Computed values

the gas-phase ion-pair formation e⁻ + GaH(OEt) → Ga(OEt)⁺ + H⁻ + e⁻ / ωB97M-V//ωB97X-D3(BJ) (remark: not checked against measurements) / thermodynamic energy threshold E_thr at 0 K 9.03 eV
gas-phase ion-pair formation e⁻ + GeH2(SMe2) → GeH2⁻ + Me2S⁺ + e⁻ / B2GP-PLYP-D3(BJ)//ωB97X-D3(BJ) (remark: not checked against measurements) / thermodynamic energy threshold E_thr at 0 K 8.52 eV
dissociative electron capture by gaseous Rh(CO)(N2) to form the Rh(N2)⁻ anion and neutral CO / PBE0-D3(BJ)//ωB97X-D3(BJ) (remark: not checked against measurements) / thermodynamic energy threshold E_thr at 0 K 1.31 eV
the gas-phase ion-pair formation e⁻ + HfCl2(NMe2)2 → HfCl(NMe2)2⁺ + Cl⁻ + e⁻ / r2SCAN-D4//ωB97X-D3(BJ) (remark: not checked against measurements) / thermodynamic energy threshold E_thr at 0 K 7.88 eV
F⁺ fragment ion production via e⁻ + ZrHF2 → ZrHF + F⁺ + 2e⁻ in the gas phase / CCSD(T)//ωB97X-D3(BJ) (remark: not checked against measurements) / thermodynamic energy threshold E_thr at 0 K 24.34 eV
O⁺ fragment ion production via e⁻ + IrOBr2 → IrBr2 + O⁺ + 2e⁻ in the gas phase / CCSD(T)//ωB97X-D3(BJ) (remark: not checked against measurements; a large triples correction) / thermodynamic energy threshold E_thr at 0 K 17.86 eV
the gas-phase ion-pair formation e⁻ + Hf(MeCp)2Me(OMe) → Hf(MeCp)2(OMe)⁺ + CH3⁻ + e⁻ / ωB97M-V//ωB97X-D3(BJ) (remark: not checked against measurements) / thermodynamic energy threshold E_thr at 0 K 8.06 eV
O atom elimination from MoO2S upon gas-phase electron capture to leave the MoOS⁻ anion / PBE0-D3(BJ)//ωB97X-D3(BJ) (remark: not checked against measurements) / thermodynamic energy threshold E_thr at 0 K 3.25 eV